Calculated properties

We ran PBEsol on HfZr3O8 in I-42m (+1.5% biaxial strain in the (100) plane) and found that its optical absorption threshold at 10 per micron is 4.486 eV, its reflectance at 589 nm is 17.52 %, its index of refraction at 589 nm is 2.440, its 589 nm extinction coefficient is 0.000, its index of refraction at 193 nm is 2.764 and its 193 nm extinction coefficient is 1.111. When BaSrLa2N2O2 in R3m (R3m order with 20% unlike pairs) is calculated with optB88-vdW, the computed band-gap energy is 1.1 eV. When SbGaSeTe2 in R3m (at 4 GPa) is calculated with r2SCAN+rVV10, the average volume per atom is 26 Å³/atom. We ran WC on Y2BiTe in Imma (remark: doubtful: it includes the strain energy of another functional's geometry) and found that its energy per atom referenced to the R-3m atomic arrangement is -2.796 meV/atom. We ran vdW-DF2 on AlGeTe3 in P-31m (on the lattice of InGeTe3) and found that its computed minimum vertical band gap is 0.861 eV. When GdFeO3-type BiNiO3 is calculated with PET-OMat-S (machine-learned potential), the min. optical phonon freq. at Γ (imag. as negative) is -183.8 1/cm. We ran PET-OMat-S (machine-learned potential) on Pt5Li in P4/mmm (on the lattice of Pt5Cu) and found that its bulk elastic modulus is 117 GPa. When V2InGe in P4/mmm is calculated with PET-OMat-S (machine-learned potential), the average volume per atom is 16 Å³/atom.